First-principles data

When a Co atom (in C2CoNO3; bonded to N and 2 C, and to Si and Co of the surface) of reacted Co(CO)3(NO) (split into C2CoNO3 (on Co and Si) and CO (on Co)) on adsorbate-free CoSi2(111) cut to expose an intact Si-Co-Si sandwich layer (at a coverage of 0.91/nm²) is calculated with r2SCAN ΔSCF on r2SCAN+rVV10 geometries (remark: its lab check passed, but had no case like this; its calibration, in a metal, may not carry over; other products may be lower; less sure for a transition metal in a compound), the Co 2p3/2 BE (vs. E_F, one-point calibration to experiment) is 779.95 eV.